With r²SCAN+rVV10, we obtain for Rb3Ti3P7S25 [P63] an avg. Bader charge (Rb) of 0.87 e, an avg. Bader charge (Ti) of 1.87 e, an avg. Bader charge (P) of 1.67 e and an avg. Bader charge (S) of -0.80 e.